AM05 predicts that Br1 Na1 in P6_3/mmc, no. 194 (P-62m symmetry prior to optimization) has a formation energy of -1.53 eV per atom. As measured, Br1 Na1 (B1, Fm-3m) has a formation enthalpy of -361.4 kJ/mol (298 K).

DFT (PBEsol) gives Cu2PtNi in R3m a resistivity times mean free path, ρλ (mean over directions) of 7.283 10⁻¹⁶ Ω m², a resistivity times mean free path, ρλ (in the basal plane) of 6.444 10⁻¹⁶ Ω m² and a resistivity times mean free path, ρλ (along c) of 9.851 10⁻¹⁶ Ω m².

DFT-LDA predicts that Ta2GaAl in Cmmm has a volume of 15.8 Å³ per atom.

PET-OMat-S (machine-learned potential) predicts that Pd1 Pt1 S2 in Pmm2, no. 25 has a volume of 19.2 Å³ per atom.

PBE+D3(BJ) predicts that BaSnF4 in P4/nmm (-2.4% biaxial strain in the (001) plane, other dimensions held) has a mean electron effective mass of 0.62 electron masses.

DFT (PBE) gives Ge4 Si3 Sn1 in P-4m2, no. 115 (remark: without LO-TO splitting) a highest zone-center phonon frequency of 381 cm⁻¹.

DFT (PBEsol) predicts that Rh2Al5 in P63/mmc (+0.5% biaxial strain in the (10-10) plane) has a lattice constant c of 7.868 Å, a density of 5.343 g/cm³, a mean distance to the nearest neighbour of 2.463 Å, a shortest distance from Al to its first shell of neighbours of 2.437 Å, a longest distance from Al to its first shell of neighbours of 3.088 Å and a strain normal to the (10-10) plane of -0.360 %. Measurements on unstrained Rh2Al5 (hexagonal, P63/mmc) find c = 7.854 Å (X-ray powder diffraction).

MACE-MPA-0 (machine-learned potential) predicts that HfTiV2Si4 in Pm (+4.5% shear strain between [100] and [010]) has an energy relative to the unstrained cell of 8.729 meV/atom and a shear stress of 4.291 GPa.

GFN1-xTB (tight binding) predicts that Ge1 Sn1 in C2/m, no. 12 (remark: without LO-TO splitting) has a highest zone-center phonon frequency of 214 cm⁻¹.

DFT-LDA gives Pb1 S1 Sn1 Te1 in R3m, no. 160 (-0.5% (0001) biaxial strain) a volume of 27.2 Å³ per atom.

PET-OMAD-S (machine-learned potential) predicts that Sb4 Sn3 in P6_3/m, no. 176 has an elastic constant C11 of 3.35 GPa, an elastic constant C12 of 21.74 GPa, an elastic constant C13 of 11.46 GPa, an elastic constant C33 of 34.94 GPa and an elastic constant C44 of 9.48 GPa.

DFT (PBE) predicts that Pb5 S2 Se3 in R-3m, no. 166 (under uniaxial strain of +1% in the [11-20] direction) has a volume of 28.9 Å³ per atom.

DFT-LDA gives Hf1 N2 V1 in P-6m2, no. 187 a density of states within about 0.2 eV of the Fermi level of 0.418 states/eV per atom.

PBE+D3 predicts that Cd3 S1 Se1 Te1 in P3m1, no. 156 has an elastic constant C44 of 10.41 GPa, a Poisson's ratio (Hill average) of 0.381, a longitudinal speed of sound in a polycrystal of 3.458 km/s, a transverse speed of sound in a polycrystal of 1.514 km/s and an elastic Debye temperature of 164.8 K.

SevenNet-0+D3(BJ) (machine-learned potential) gives Ga1 In1 Te2 in R3m, no. 160 a formation energy of -0.28 eV per atom.

DFT (PBE) predicts that Au2 In1 Pd1 in P3m1, no. 156 has a density of states within about 0.2 eV of the Fermi level of 0.357 states/eV per atom.

DFT (PBE) gives tetragonal PbTiO3 in P4mm, no. 99 (under uniaxial strain of -0.75% in the [001] direction) a static dielectric constant of 33.9. As measured, unstrained PbTiO3 (perovskite, P4mm) has a static permittivity of 200 (approximate value).

rev-vdW-DF2 predicts that Cr1 S4 V1 in P-6m2, no. 187 (+0.75% (0001) biaxial strain) has a net magnetic moment of 0.10 μB per atom.

DFT (PBE) predicts that Co1 Cu1 Nb2 in P4/mmm, no. 123 has a volume of 14.7 Å³ per atom.

rigid-ion Morse (force field) gives O3 Sr1 Ti1 in Amm2, no. 38 an energy relative to the Pm-3m structure of 0.00 meV/atom.

LAK predicts that SiGe in P63/mmc (+2.4% uniaxial strain along [11-20]) has a computed smallest direct gap of 1.044 eV.

DFT (PBEsol) predicts that Fe1 Mg1 O2 in R-3m, no. 166 (-1.6% (0001) biaxial strain) has a net magnetic moment of 1.00 μB per atom.

DFT (PBEsol) predicts that C1 Fe1 Ru1 Te1 in Pmn2_1, no. 31 has a net magnetic moment of 0.00 μB per atom.

DFT (r2SCAN) predicts that Ba2 O6 Sn1 Zr1 in C2/m, no. 12 (in the Pb2ZrSnO6 lattice) (remark: doubtful) has a hole mass (harmonic mean over directions) of 1.191 m_e.